Calculated properties

LaNiPdGe2 (I-4m2)
functional: r²SCAN
atomic volume: 18 Å³/atom

Ca2Au4ZnSn3 (P-4m2)
functional: r²SCAN
atomic volume: 23 Å³/atom

LiEuYSe3 (C2/m)
functional: r²SCAN
atomic volume: 25 Å³/atom

Rb2AsHCl6 (Cm)
functional: r²SCAN+rVV10
atomic volume: 26 Å³/atom

Hf8Sn (I4/mmm)
functional: r²SCAN
atomic volume: 22 Å³/atom

Sc8RuCu2 (C2/m)
functional: r²SCAN
atomic volume: 20 Å³/atom

Y3NiGa3Sn2 (P-62m)
functional: r²SCAN
atomic volume: 22 Å³/atom

CdReO4I (C2/m)
functional: r²SCAN
atomic volume: 23 Å³/atom

TlPuSiS4 (P-1)
functional: r²SCAN+rVV10
atomic volume: 25 Å³/atom

Ca2Rh2Bi (C2/c)
functional: r²SCAN
atomic volume: 23 Å³/atom

NaAgSn2Br6 (R3)
functional: r²SCAN+rVV10
atomic volume: 32 Å³/atom

Rb3Cd2MnF9 (P-3m1)
functional: r²SCAN+U
atomic volume: 17 Å³/atom